Calculated properties

1. K5AgS3 (P-62m), +1.5% biaxial strain in the (0001) plane: PBEsol (remark: doubtful) mean electronic dielectric constant ε∞ 4.010, polarization-averaged long-wavelength refractive index 2.002
2. Pd₁₂Sn₃Sb (#25): PBE volume 16.5 Å³/atom
3. YScAl₂N₄ (#25), -3% (001) biaxial strain: PBE (remark: doubtful) CBM effective mass 0.33 m0
4. HfIr3Rh3As4 (Amm2), +2% biaxial strain in the (100) plane: PBE electronic density of states near the Fermi level (within about 0.4 eV) 0.509 states/eV per atom, E(ε) − E(0) 6.135 meV/atom, ⟨σ∥⟩ (tension positive) 2.725 GPa
5. InLiO (#123), pressure: 5 GPa: PBEsol lowest zone-center optical phonon frequency (negative if imaginary) 74.35 cm⁻¹
6. BiP (F-43m): PBEsol formation energy 0.41 eV per atom
7. Ag₂In (#25): SCAN calculated band gap 0.00 eV
8. SrTi₂SnO₆ (#225): SevenNet-0 (machine-learned potential) volume 12.3 Å³/atom
9. NbZr₂TiO₈ (#82): PBEsol (remark: doubtful) electronic density of states near the Fermi level (within about 0.4 eV) 0.376 states/eV per atom
10. ordered Al₀.₅Sc₀.₅N (#12): PBEsol calculated direct band gap 1.651 eV
11. ordered ZnS₀.₇₅Te₀.₂₅ (#8), -2% (001) biaxial strain: r2SCAN E(ε) − E(0) 6.691 meV/atom, ⟨σ∥⟩ (tension positive) -2.435 GPa
12. ScPb₂TaO₆ (#38), uniaxially strained by -0.5% along [001]: MACE-MPA-0 (machine-learned potential) lowest zone-center optical phonon frequency (negative if imaginary) 37.81 cm⁻¹